With LDA, we obtain for LaPt2Ge2 [I4/mmm] (at 8 GPa) a density of states N(E) averaged over approximately EF ± 0.2 eV of 0.626 states/eV per atom.
Calculations on In2AlBP4 [Cm] with r²SCAN (remark: doubtful: the result may have an error that comes from the set-up or the analysis) yield a first-shell ⟨d⟩ at the P site of 2.272 Å.